Computed values

Crystal  Case  Theory  Result
Re substituting for Mo at the Σ3 (111)[1-10] symmetric tilt grain boundary in bcc Mo  one Re atom per 0.17 nm² of boundary, pulled along its normal at 0 K with the lateral lattice held, 30-site bicrystal 4.5 Å across at its narrowest with boundaries 14 Å apart, strain counted from the clean bicrystal's length, tension positive  r²SCAN  normal stress (at 0% strain) 0.1 GPa; normal stress (at 3% strain) 9.8 GPa; normal stress (at 6% strain) 18.0 GPa; normal stress (at 9% strain) 24.5 GPa; normal stress (at 12% strain) 29.6 GPa; normal stress (at 15% strain) 33.6 GPa
substitutional Sb at the Σ5(210)[001] symmetric tilt grain boundary in fcc Cu  one Sb atom per 0.14 nm² of boundary, pulled along its normal at 0 K with the lateral lattice held, 30-site bicrystal 3.6 Å across at its narrowest with boundaries 12 Å apart, strain counted from the clean bicrystal's length, tension positive  GGA-PBEsol  normal stress (at 18% strain) 14.1 GPa; normal stress (at 19.5% strain) 14.8 GPa; normal stress (at 20.25% strain) 15.1 GPa
interstitially segregated B at the Σ3 (111)[1-10] STGB in bcc W  one B atom per 0.17 nm² of boundary, pulled along its normal at 0 K with the lateral lattice held, 30-site bicrystal 4.5 Å across at its narrowest with boundaries 14 Å apart, strain counted from the clean bicrystal's length, tension positive  GGA-PBEsol  normal stress (at 18% strain) 42.8 GPa; normal stress (at 19.5% strain) 44.2 GPa; normal stress (at 20.25% strain) 31.9 GPa
Σ3 (111)[1-10] symmetric tilt grain boundary in fcc Rh  pulled along its normal at 0 K with the lateral lattice held, 12-site bicrystal 2.7 Å across at its narrowest with boundaries 13 Å apart, 450 eV cutoff, strain counted from the clean bicrystal's length, tension positive  RPBE  normal stress (at 14.25% strain) 32.9 GPa